{"compound": "Ge(001) surface with a 2×1 surface unit cell and H termination", "system": "neutral S atom on Ge's site, surface cell area 1.28 nm²", "method": "r²SCAN+rVV10", "remark": "includes a rearrangement of the surface", "average S-host bond distance d_avg (surface atomic layer) [Å]": 2.45, "mean bond length of S to its host neighbors in the third layer, inter-row site [Å]": 2.39, "mean S–host bond distance at a third-layer site beneath a dimer row [Å]": 2.38}
{"compound": "clean Si(001)-(2×1) surface with Sb as the topmost atomic layer", "system": "neutral S atom on Si's site, surface cell area 2.36 nm²", "method": "r²SCAN+rVV10", "remark": "includes a rearrangement of the surface", "mean bond length of S to its host neighbors in the third layer, inter-row site [Å]": 2.30, "mean S–host bond distance at a third-layer site beneath a dimer row [Å]": 2.28}